Calculated properties

Compound	Symmetry	Functional	Formation energy [eV per atom]
Zn2MgBa	R3m, #160	PET-OMat-S (machine-learned potential)	-0.13